Calculated properties

rock-salt TiN (Fm-3m), P on Ti's site
functional: DFT-PBEsol
remark: not checked against measurements
change in formation energy at a hydrostatic volume change of -1.5%: -57 meV
change in formation energy at a hydrostatic volume change of +1.5%: 49 meV
change in formation energy at -2% biaxial strain in the (001) plane: -156 meV
change in formation energy at +2% biaxial strain in the (001) plane: 76 meV
change in formation energy at -1% strain under uniaxial stress along [100]: -28 meV
change in formation energy at +1% strain under uniaxial stress along [100]: 20 meV

reaction CHBrI(g) + e⁻ → CBrI⁻(g) + H(g)
functional: ωB97M-V//ωB97X-D3(BJ)
remark: not checked against measurements
thermochemical threshold energy at 0 K: 1.77 eV

4H-SiC, missing C atom paired with a H interstitial (V(C)–Hᵢ), 4H polytype, +3 charge state, C site with 4 Si neighbors at 1.89 Å
functional: DFT-r2SCAN
remark: the vacancy's electrons may be shared out unevenly
Bader charge of Si (one atom 3.1 Å from the defect's centre): 2.75 e
Bader charge of C (mean over 3 atoms 3.2 Å from the defect's centre): -2.71 e

bare Ru(0001) surface, reaction HfCp(NMe2)3 → C11H22HfN3* + H* (by C-H scission; HfCp(NMe2)3 = (cyclopentadienyl)tris(dimethylamido)hafnium) at a full inhibitor layer of acetylacetone (enol) (bound by Hacac → C5H7O2* + ½ H2; 2.5 per nm²), lateral cell area: 1.57 nm²
functional: r2SCAN+rVV10
remark: the inhibitors move aside, over an unknown barrier
reacting C-H distance at the transition state: 1.67 Å
reacting H-Ru distance at the transition state: 2.10 Å
reacting C-Ru distance at the transition state: 2.47 Å

bare W(110) surface, inhibitor layer of butylphosphonic acid (bound by BuPO3H2 → PC4H10O3* + ½ H2), 1.48 nm² supercell, coverage of 0.7 molecules/nm²
functional: r2SCAN+rVV10
fraction of the surface covered by the molecules' van der Waals spheres: 0.26
diameter of the widest opening: 7.9 Å
mean height of the molecules' top atoms above the surface: 5.0 Å

NiAl (Pm-3m), free-standing 1.21 nm thick (110) film, 6 atomic layers, with 8.6 H atoms/nm² adsorbed in an ordered layer on the top face
functional: DFT-r2SCAN
height of H above the film's highest atom: 0.90 Å
shortest distance from adsorbed H to Ni: 1.70 Å

Rh(111) with 1.0 Cl per nm² on its terrace, etch step *RhCl + *Cl → RhCl2(g) (the Rh is an adatom, and takes Cl from the terrace), 0.99 nm² cell
functional: r2SCAN+rVV10
remark: r2SCAN+rVV10's magnetism here may be an artefact; the open-shell product is less sure
zero-point correction to the reaction energy (to the separated products): -0.03 eV

midpoint geometry between the AbA-BcB and AbA-CaC stacking orders of R-type bilayer WS₂, compressed along the stacking direction at 1 GPa, stacking written bottom first, anions in caps
functional: DFT (LDA)
remark: not checked against measurements
energy (enthalpy) relative to AbA BcB stacking: 24.81 meV per unit cell
interlayer spacing between the facing atomic planes: 2.957 Å